[EV93] Sc2SbS [Pnma], (100) surface, 9.9 Å film: theoretical band gap = 0.00 eV
[GW (G0W0@r²SCAN)] Mg2AgGaS4 [Fmm2]: theoretical band gap = 3.60 eV
[HISS+SOC] La2AgP2O [C2/m]: theoretical band gap = 0.80 eV
[AM05] Cd3HgS2Te2 (11-20) [P3m1], d_slab = 10.9 Å: theoretical band gap = 1.21 eV